Simulation summary

| Crystal | Symmetry | Case | Method | Remark | Result | measured |
|---|---|---|---|---|---|---|
| Ir2 Y5 | - | (001)-oriented film, ~7 Å thick, outermost Ir replaced by Co | HSE06 | - | work function 3.02 eV | - |
| tetragonal Ca1 Cu1 Ga2 Pt1 | I4̄m2 | neutral Cu antisite on the Ga site (Cu_Ga), 25-atom host supercell, chemical potentials taken from the elemental phases | HSE06 | doubtful: it includes the strain energy of another functional's geometry | formation energy 0.89 eV | - |
| Sr2CdO3 | Immm | - | r2SCAN | - | volume 15.7 Å³ per atom | - |
| cubic La1 Po1 | Fm3̄m | - | PBEsol | - | density of states within about 0.4 eV of the Fermi level 0.741 states/eV per atom | - |
| rhombohedral Ga5 Zn3 | R3̄m | neutral vacancy on the Ga sublattice (V_Ga) (next to 2 Ga and 4 Zn), 32-atom supercell | LDA | - | density of states within about 0.4 eV of the Fermi level 0.352 states/eV per atom | - |
| RhAg3Zn4 | P4/mmm | (110) surface, 4.3 Å film | HSE06 | - | computed band gap 0.00 eV | - |
| orthorhombic Ag1 In1 Se2 | Pna2₁ | (010) slab, 12.8-Å-thick slab | r2SCAN | - | computed band gap 1.12 eV | bulk Ag1 In1 Se2 (chalcopyrite, I-42d): band gap 1.2 eV (298 K) |
| TiNbGe2Si2 | C2 | - | r2SCAN | - | volume 15.1 Å³ per atom | - |
| cubic Au1 In1 Sb1 | F4̄3m | - | OFR2 | - | density of states within about 0.4 eV of the Fermi level 0.531 states/eV per atom | - |
| tetragonal Gd1 Mn1 Si1 | P4/nmm | substitutional Ge impurity at the Si site (Ge_Si), substitution level 1/8 | HISS | - | density of states within about 0.4 eV of the Fermi level 0.420 states/eV per atom; spin polarisation near the Fermi level -23.38 %; net spin moment of the cell 93.62 μB; largest spin moment on one atom 7.374 μB | - |
| rhombohedral As1 I1 Sr2 | R3̄m | (112̄0) slab, 13.7-Å-thick slab | PBEsol | - | ionization energy 3.53 eV | - |
| D019 WIr₃ | - | - | N12 | - | density of states within about 0.4 eV of the Fermi level 0.592 states/eV per atom | - |